Computed values

SnSSe (P-3m1) | r2SCAN+D3(BJ) | polycrystalline shear modulus in the Voigt-Reuss-Hill approximation: 21.38 GPa | VRH-averaged elastic modulus E: 53.13 GPa | c11: 122.6 GPa | c12: 33.38 GPa | c13: 11.79 GPa
KCuH3 (I4/mcm), +3% biaxial strain parallel to (001) | PBE+D3(BJ) (remark: without LO-TO splitting) | highest Γ-point phonon frequency: 1565 cm-1